Calculated properties

compound & space group & functional & theoretical E_gap [eV] \\
\hline
monoclinic ordered CuAlSTe0.5Se0.5 & Pm, monoclinic & HSE06 & 1.08 \\